Ni2Si (space group Pnma, no. 62), C trapped at a vacancy of Si, C–Ni coordination number 6, E_f(V_Si) included, reference states: diamond and elemental Si; DFT (r2SCAN) (remark: not checked against measurements); solution energy (without zero-point energy): 3.46 eV
a-In–Ga–Zn–O with cation ratio In:Ga:Zn = 5:1:3, O atom (bonded to 2 In and 2 Zn; 3.02 Å from the defect) at interstitial H (charge -1; as a hydroxyl; nearest metals Zn at 2.4 Å, In at 2.5 Å, In at 2.6 Å, In at 2.9 Å and In at 3.1 Å); DFT (r2SCAN) (remark: such values missed their lab check; a learned potential made the glass; it may ionize in a larger cell; metals trap two of the electrons, and in HSE06 such forms are almost never as stable as charge +1; includes a lasting rearrangement of the glass); quadrupole coupling C_Q of ¹⁷O: 3.87 MHz; field-gradient asymmetry η: 0.69
a-Si3N4 with 4.3 NH2/nm² and 4.3 NH/nm², Mo(CO)6 adsorbed on a full inhibitor layer of benzenethiol (bound by PhSH + NH2* → C6H5S* + NH3; 3.4 per nm²), at a gas pressure of 10 Pa, in a 1.16 nm² simulation cell; transition-state theory on r²SCAN+rVV10 (remark: not checked against measurements; one patch of a glass that a learned potential made; the slab has a lower form; with estimated vibrations); log10 of the equilibrium fractional coverage by the intact molecule, ignoring reactions (250 °C): -8.8
dimerized Si(100) (2×1) with a monolayer of H, one on each dimer atom, adsorbed product of the step Si-H* + Hf(NEtMe)4 → Si-Hf(NEtMe)3* + HNEtMe, at a coverage of 0.85/nm²; r²SCAN on r²SCAN+rVV10 geometries (remark: the product may have lower forms); shift of the vacuum level by the adsorbate (relative to the adsorbate-free surface): -0.88 eV